With DFT (PBEsol), we obtain for β-Sn3N4 in P63/m a cell volume per atom of 16.7 Å³/atom.

Calculations on ordered CaSi1.25Ge0.75 in R3m with PET-OMat-S (machine-learned potential) yield a cell volume per atom of 23.3 Å³/atom.

Calculations on MnNiP in Pnma with DFT (PBE) yield a cell volume per atom of 11.4 Å³/atom.

Calculations on CsKGeF6 in P3m1 with DFT (PBEsol) yield a cell volume per atom of 17.3 Å³/atom.